DFT results

Calculations on a regular Al-O bond near the interface of amorphous Al2O3 on amorphous InGaZn4O7 (1.3 Å into the amorphous Al2O3 from interface 2, total charge 0, reaction: among the atoms of Al-O + HF, a step that breaks Ga-O, In-O, Zn-F, Zn-O, O-Al, O-H, Al-O and Al-O and forms In-O, Zn-O, O-Al, O-H, O-Al, Al-O, Al-F and Al-F) with HISS (remark: one path at one site in one model; a more direct path may be much lower; more than one step, with one saddle converged; not checked against measurements) yield a forward activation energy of 1.72 eV and a backward barrier of 1.15 eV.
Calculations on a Si dangling bond (backed by three Si, a centre of the Pb family) near the interface of HfO2/SiO2 bilayer on Si(110) (0.7 Å into the Si from interface 1, the upper (110) face of Si against SiO2, total charge 0, reaction: Si• + H2 → Si-H + H) with LC-ωPBE (remark: one path at one site in one model; an end point may not be fully relaxed; the same calculation in HSE06 missed its lab check) yield a forward activation energy of 0.91 eV, a backward barrier of 0.11 eV and a reaction energy, ΔE of 0.79 eV.
Calculations on Si_2O≡Si dangling bond near the Si(001)/SiO2 interface (1.2 Å into the Si from interface 1, total charge 0, reaction: Si-H + HF → Si-F + H2) with r2SCAN+rVV10 (remark: one path at one site in one model; the reactants have a lower arrangement; not checked against measurements) yield a forward activation energy of 1.04 eV and a reaction energy, ΔE of -1.29 eV.
With HISS, we obtain for an O dangling bond (backed by one Si) near the interface of SiO2 on the polar faces of 4H-SiC (3.3 Å into the amorphous SiO2 from interface 1, the Si face, (0001), of 4H-SiC against SiO2, total charge 0, reaction: O-H → bare O + H on a nearby anion) (remark: one path at one site in one model; not checked against measurements) a forward activation energy of 2.79 eV.